Compound	Case	Theory	Remark	Bader effective charge of tungsten in the ground state [e]	Q_Bader of W (final state, incl. core-hole charge) [e]	Spread of the W 4f7/2 initial-state shifts across like atoms (highest minus lowest) [eV]
clean W(110) surface	surface W atom (bonded to 10 W, and to Mo of the adsorbate; level with the adsorbate-free surface's top heavy atom; one of 2 alike) beside reacted MoOCl4 (split into Cl2Mo (on W), O (on W) and 2 × Cl (on W)), 0.88 nm⁻² coverage	r2SCAN on r2SCAN+rVV10 geometries	other products may be lower	-0.01	-0.64	0.05